Simulation summary

According to DFT (r2SCAN), SnGeSe4 (C2) (remark: doubtful: it includes the strain energy of another functional's geometry) has an E_f of -0.26 eV/atom. At the DFT-PBE level, As3 Ga1 In2 (P3m1) shows an E_f of -0.25 eV/atom. At the DFT (r2SCAN) level, Al1 As2 Ga2 P1 (C2) (remark: doubtful: it includes the strain energy of another functional's geometry) shows an E_f of -0.53 eV/atom. According to DFT-PBEsol, ordered Sn0.75Ge0.25 (C2/m) has an E_f of 0.05 eV/atom.